Formula; Case; Functional; Remark; Result
Si0.5Ge0.5(100), with OH on each dimer's Si and H on its Ge, on alternate sides of the row; "reaction O-H* + Ru(tmm)(CO)3 → O-Ru(CO)3(tmm·H)* (Ru(tmm)(CO)3 = tricarbonyl(trimethylenemethane)ruthenium) at a full inhibitor layer of (dimethylamino)trimethylsilane (bound by SiMe3(NMe2) + H* → SiC3H9* + C2H7N; 3.3 per nm²), less one molecule per cell,, 1.22 nm² cell"; r2SCAN+rVV10; "not checked against measurements; one random arrangement of the alloy"; "transition-state energy (relative to the separated reactants) 0.91 eV; activation barrier (from the adsorbed state) 1.48 eV; shift of the transition-state energy by the inhibitor (inhibited less uninhibited surface, each at its best site) 0.53 eV; reaction energy (from the separated reactants to the adsorbed products) -0.09 eV"
a-HfO2 with an OH site density of 6.7 sites/nm²; "reaction C6H6O3P* + H* → C6H6 + HO3P* at a full inhibitor layer of phenylphosphonic acid (bound by PhPO3H2 + OH* → PC6H5O3* + H* + H2O; 3.3 per nm²), in-plane cell area 1.19 nm²"; transition-state theory on r2SCAN+rVV10; "this method missed its lab check on layers' densities and losses; one patch of a glass that a learned potential made; other bonds change too"; "log10 of the reverse rate constant in s⁻¹ (250 °C) 8.0; Arrhenius activation energy of desorption of the gaseous product (250 °C) 0.49 eV; log10 of the prefactor of desorption of the gaseous product in s⁻¹ (250 °C) 15.6; log10 of the rate constant of desorption of the gaseous product in s⁻¹ (250 °C) 10.8"